Computed values

Q: What does r2SCAN molecular dynamics give for the recoil ejection of F from the surface of initially clean Ge(100)-p(2×2) (asymmetric dimers) with 4.7 HF/nm² added (single recoil event of 5.554 eV, outermost F knocked outward at 0° to the surface normal, 1 F-Ge bond to the substrate, 1.28 nm² supercell at 0 K)?
A: The force pulling the F back (at 7.55 fs) is 3.37 eV/Å, the force pulling the F back (at 16.39 fs) is 2.39 eV/Å, the force pulling the F back (at 26.89 fs) is 1.29 eV/Å, the force pulling the F back (at 40.39 fs) is 0.68 eV/Å and the force pulling the F back (at 55.39 fs) is 0.34 eV/Å.

Task: estimate the r2SCAN molecular dynamics result for the recoil ejection of F from the surface of F/Al(110) at a coverage of 2.2 atoms/nm² (single recoil event of 7.01 eV, outermost F knocked outward at 0° to the surface normal, 1 F-Al bond to the substrate, 0.90 nm² supercell at 0 K).
Answer: force pulling the F back (at 6.65 fs) 3.52 eV/Å, force pulling the F back (at 14.4 fs) 2.57 eV/Å, force pulling the F back (at 21.99 fs) 1.85 eV/Å, force pulling the F back (at 32.55 fs) 0.99 eV/Å, force pulling the F back (at 44.51 fs) 0.50 eV/Å and force pulling the F back (at 55.23 fs) 0.36 eV/Å